Calculated properties

1. amorphous indium gallium zinc oxide with an atomic ratio of In:Ga:Zn = 2:3:1, O atom (bonded to 3 Ga; 2.84 Å from the defect) at interstitial H (charge -1; as H on metal; nearest metals Ga at 1.7 Å, In at 2.2 Å, Ga at 2.8 Å, Zn at 2.9 Å and In at 3.0 Å): DFT-r2SCAN (remark: such values missed their lab check; a learned potential made the glass; usually not the lowest form at this charge; includes a lasting rearrangement of the glass) quadrupole coupling C_Q of ¹⁷O 5.10 MHz, field-gradient asymmetry η 0.19
2. zircon-type hafnium orthosilicate, (F(O)–La(Hf)) defect complex, charge -1, spin 1/2, about Cs symmetry, nucleus: La with 7 O at 2.31 to 2.46 Å and 1 F at 2.42 Å, part of the defect, 4.18 Å from the atom with the most spin: PBEsol on HSE06 geometries (remark: this charge is never the stable one) net spin on the atom (in its Voronoi cell) 0.000 electrons
3. zinc-blende ZnTe, (P(Te)–Hᵢ) defect complex, charge 0, C3v symmetry, local vibrational mode: the 5th highest of 7 found about its light atoms, mostly of atoms other than the defect's H and P, 2-fold degenerate, in a phonon gap: DFT-r2SCAN (remark: its lab check passed, but had no case like this; the defect has a further local mode, which wasn't calculated) harmonic wavenumber 158 cm-1
4. α-AlF3(01-12) with one added AlF3 unit, reaction Al(acnac)* + 2 F* → AlF2(acnac)(g) (acnac = 4-iminopent-2-en-2-olate) at the added Al atom (originally bonded to 5 F), 1.92 nm² cell: HSE06-D3(BJ)//r2SCAN+rVV10 (remark: not checked against measurements; a state may be metastable) desorption energy of the etch product 2.65 eV
5. BiSbTe₃ (#10), Sn(Bi), an ordered alloy: DD-RSH-CAM distance from the Sn atom to its nearest neighbour, Te (charge -1) 3.06 Å, displacement of the Sn atom from the lattice site (charge -1) 0.02 Å
6. bare monoclinic HfO2(-111), reaction TiCl4 → TiCl3* + Cl* (dissociative adsorption), 1.31 nm² cell: r2SCAN+rVV10 (remark: not checked against measurements) adsorption energy before reaction (negative if bound) -3.14 eV, reaction energy (from the separated reactants to the product) -3.05 eV, reaction energy (from the separated reactants to the product, at the best site found) -3.12 eV
7. RuCl₂(CO)₃ on the (0001) surface of ruthenium precovered with 7.9 CO species per nm², 1.02 nm² cell: rev-vdW-DF2 longest Ru-Cl bond length within the adsorbate 2.66 Å
8. HfZrO4 (Pc), S on O's site, on the O site with 2 Hf + 1 Zr neighbours at a mean 2.11 Å, net spin 1 μB at charge +3 and 0 μB at charge +2, in a metastable form at charge +3: DD-r2SCAN (remark: one charge is never the lowest (negative U)) mass-weighted displacement ΔQ between the charge states (+3/+2) 3.13 amu^½ Å, largest displacement of an atom between the charge states (+3/+2) 0.28 Å
9. gaseous Ge(GeH3)Cl3, name: trichloro(germyl)germane: binary-encounter-Bethe (BEB) theory on Hartree-Fock orbitals with an ωB97M-V threshold (remark: this method missed its lab check) peak total electron-impact ionization cross section 16.1 Å²
10. gaseous PMe2(OiPr), name: isopropoxydimethylphosphine: G0W0@ωB97X-D3(BJ)//ωB97X-D3(BJ) binding energy of occupied level 1 (counted from the highest, with levels of like energy grouped) 8.7 eV, binding energy of occupied level 2 (counted from the highest, with levels of like energy grouped) 10.1 eV, binding energy of occupied level 3 (counted from the highest, with levels of like energy grouped) 11.6 eV, binding energy of occupied level 4 (counted from the highest, with levels of like energy grouped) 12.1 eV, binding energy of occupied level 5 (counted from the highest, with levels of like energy grouped) 13.0 eV, binding energy of occupied level 6 (counted from the highest, with levels of like energy grouped) 13.2 eV
11. hydroxyl-terminated alpha-Al₂O₃(0001) with 5.1 terminal and 5.1 bridging OH groups per square nanometer, surface Al atom (bonded to 3 O, and to Cl of the adsorbate; 1.7 Å below the adsorbate-free surface's top heavy atom) beside reacted SiH2Cl2 (split into ClH3OSi (with OH from the slab, with no bond to the surface) and Cl (on Al)), coverage 0.73 per nm²: HSE06 ΔSCF on r2SCAN+rVV10 geometries (remark: its lab check passed, but had no case like this; its calibration, in a metal, may not carry over; other products may be lower) core-level Al 2p3/2 binding energy (from the vacuum level of the adsorbate-free surface, calibrated to one measured line) 79.84 eV
12. the reactant complex of the gas-phase oxidative addition Ni(PF3)3 + CH3CH2I → Ni(C2H5)I(PF3)3, singlet: ωB97X-D3(BJ) (ωB97X-V for some structures) entropy at 298 K and 1 bar relative to the separated reactants -163.5 J/(mol K)